Crystal & Space group & Theory & Lowest zone-centre optic mode frequency (negative when imaginary) [cm^-1] \\
\hline
ordered Mg$_{0.75}$Zn$_{0.25}$Se$_{0.25}$Te$_{0.75}$ & R3m & PET-MAD-S 1.6 (machine-learned potential) & 26.46 \\